Computed values

low-density amorphous InGaZnO4 (5.53 g/cm³), Zn atom (bonded to 4 O; 3.71 Å from the defect) at an O vacancy (charge 0; the missing O was bonded to 2 In and 1 Zn; nearest metals In at 1.6 Å, In at 1.9 Å, Zn at 3.4 Å, Zn at 3.4 Å and Zn at 3.5 Å) by r²SCAN (remark: such values missed their lab check; a learned potential made the glass; the sign means little, as η is near 1) => ⁶⁷Zn quadrupolar coupling constant C_Q -17.1 MHz, ηQ 0.99